Computed values

A Ga atom (bonded to 5 O; 3.83 Å from the defect) at an O vacancy (charge +2; the missing O was bonded to 1 Ga and 2 Zn; nearest metals Zn at 1.9 Å, Zn at 2.0 Å, Ga at 2.2 Å, Zn at 3.3 Å and Ga at 3.5 Å) in amorphous InGaZnO4 of low density (5.24 g/cm³) was studied in LAK on r2SCAN geometries (remark: such values missed their lab check; a learned potential made the glass), where its nuclear quadrupole coupling constant C_Q of ⁷¹Ga equals 16.6 MHz.
a polar o-phase (Pca21) ZrO2 (010) film with 6 layers of metal ions and vacuum on both sides (polar axis c, with 1 NH3 taken up on each face per 27 Å² cell) was studied in r2SCAN+rVV10 (remark: not checked against measurements; sensitive to the arrangement of H; the k-mesh can miss a band edge), where its E_vac − E_CBM(bulk) averaged over both faces equals 1.29 eV.
Within r2SCAN+rVV10, the etch step *NbCl3 + *Cl → NbCl4(g) (the Nb is an adatom, and takes Cl from the terrace) on Nb(110) whose terrace holds 4.9 Cl atoms per nm² (1.23 nm² cell) is found to have a ZPE(TS) − ZPE(IS) of -0.02 eV.
Within LAK on r2SCAN geometries, InAs (F-43m) at a substitutional Si doping level of 5.6×10²⁰ cm⁻³ (As-site dopant fraction x = 3.12%) (periodic array of neutral dopants, at the undoped r2SCAN+rVV10 lattice, no spin-orbit coupling) (remark: not checked against measurements) is found to have an EV(doped) − EV(undoped) with the host cores aligned of 0.096 eV, a valence-band-edge spectral weight after doping of 95 %, a projection of the VBM state onto Si of 4.2 %, a doping-induced conduction band edge shift (aligned at the host cores) of 0.095 eV, a conduction-band-edge spectral weight after doping of 98 % and a silicon character of the conduction band edge of 1.1 %.
a rearranged form of fluorinated β-Ga2O3(010), with terminal F and bridging F (1.37 nm² cell) was studied in HSE06//r2SCAN+rVV10, where its valence band maximum of the slab's upper half relative to vacuum equals -10.48 eV and its conduction band edge of the slab's upper half on the absolute (vacuum) scale equals -5.82 eV.
polar orthorhombic (Pca21) Hf0.5Zr0.5O2 with La on 6.25% of the cation sites and compensating vacancies on 1.56% of the O sites ((111) film at +3% biaxial strain, one quasi-random Hf15Zr15La2O63 cell) was studied in HSE06 on r2SCAN+rVV10 geometries (remark: not checked against measurements), where its calculated band gap Eg (counting any defect levels) equals 5.1 eV.
Within LDA, nitrogen-doped t-ZrO2 (P42/nmc), anion-site dopant fraction 6.25%, compensating oxygen-vacancy fraction 3.12% of O sites (stress-free, Zr32O58N4 cell) (remark: not checked against measurements) is found to have a shortest edge length of the pseudo-cubic unit cell of 5.030 Å, an intermediate axis length of the pseudocubic unit cell of 5.041 Å and a longest pseudocubic axis of 5.082 Å.
*NCHCHN → *CHCHN + *N on the Al/Ni-terminated NiAl(110) facet was studied in rev-vdW-DF2 (remark: this method missed its lab check), where its activation barrier relative to the adsorbed reactant equals 1.79 eV.
Mn at an interstitial site in c-Si (charge +1, spin 2, about C3v symmetry, nucleus: Si with 4 Si at 2.35 to 2.36 Å, 4.75 Å from the atom with the most spin) was studied in PBEsol on HSE06 geometries, where its ∫(ρ↑ − ρ↓) dV over the atom's Voronoi cell equals 0.009 electrons.
Within RPBE, B impurity at the hcp Ru (10-12)[1-210] symmetric tilt GB (1.46 solute atoms per nm²) (remark: the same calculation in r2SCAN missed its lab check) is found to have a lowest segregation energy E_seg,min with respect to the most stable solute site in bulk Ru (negative if bound) of -0.86 eV.
the gas-phase ion-pair formation e⁻ + AsH2(OSiMe3) → AsH(OSiMe3)⁺ + H⁻ + e⁻ was studied in PBE0-D3(BJ)//ωB97X-D3(BJ) (remark: not checked against measurements), where its thermodynamic threshold energy at 0 K equals 9.90 eV.
A silicon–oxygen divacancy (v_Si–v_O) in sinoite (Si2N2O) (charge -3, spin 1/2, about C1 symmetry, nucleus: N with 3 Si at 1.72 to 1.76 Å, 1.76 Å from the atom with the most spin) was studied in r2SCAN on HSE06 geometries (remark: in a test radical the isotropic part was over 25% off the all-electron value), where its isotropic ¹⁴N hfcc equals 33.3 MHz and its dipolar hyperfine coupling T of ¹⁴N (A∥ = A_iso + 2T) equals 4.61 MHz.
As on N's site in wurtzite AlN [P63mc] (in its lowest form at each charge) was studied in DD-r2SCAN (remark: not checked against measurements), where its Ω_rel for q = +1 with EF at the valence-band maximum equals 16.3 Å^3, its trace of the relaxation volume tensor for q = +1, EF at the CBM equals 23.3 Å^3, its biaxial strain coefficient of the formation energy ((001) plane, tensile strain positive) in charge state +1, Fermi energy at the valence-band maximum equals -343 meV/% and its strain derivative of the defect formation energy under uniaxial tension along [100], charge state +1, Fermi level at the VBM equals -122 meV/%.
an interstitial N2 molecule in a-InGaO with In:Ga = 2:1 (at a site beside a void where it rests at charge 0 as an N2 molecule, with N bonded to In at 2.58 Å, and N bonded to no metal, Fermi level at the conduction band minimum, against N2 gas) was studied in r²SCAN (remark: a learned potential made the glass; not checked against measurements; without dispersion; one site in one model; includes a lasting rearrangement of the glass), where its E_f (q = 0) equals 0.83 eV.
The reaction O-H* + HfCp(NMe2)3 → O-Hf(C5H5)(NMe2)2* + HNMe2 (HfCp(NMe2)3 = (cyclopentadienyl)tris(dimethylamido)hafnium) at a full inhibitor layer of acetic acid (bound by AcOH + OH* → C2H3O2* + H2O; 3.4 per nm²), less one molecule per cell, on amorphous SiO2 with 4.1 OH/nm² (1.45 nm² cell) was studied in r2SCAN+rVV10 (remark: not checked against measurements; one patch of a glass that a learned potential made; the slab has a lower form), where its reaction energy before product desorption, relative to the separated reactants equals -1.64 eV and its energy of the separated products relative to the separated reactants equals -1.20 eV.
the removal of one fluorine atom from an isolated RhOF molecule to leave RhO was studied in CCSD(T)//ωB97X-D3(BJ) (remark: not checked against measurements; some of this molecule's thresholds have a large triples correction), where its BDE(0 K) equals 4.13 eV.